Computed values

Crystal & Space group & System & Theory & Result \\
\hline
C4H12Si & Pnma & at 6 GPa & r2SCAN+D3(BJ) & mean atomic volume 7 Å³ per atom \\
Mn$_{2}$BaPSb & I4mm, #107 & spin polarization neglected & WC & near-Fermi-level density of states (DOS, window half-width ≈ 0.4 eV) 1.238 states/eV per atom \\
AgCNSe & Pnnm & - & r²SCAN & electron band mass 0.51 m_0 \\
Au$_{8}$Fe$_{3}$ & C2/m, #12 & constrained to the Fe$_{3}$Pd$_{8}$ lattice & PBEsol & aggregate compressional wave velocity V$_{P}$ 4.571 km s⁻¹; shear sound speed (polycrystalline) 1.821 km s⁻¹; elastic Debye temperature θ$_{D}$ 255.3 K \\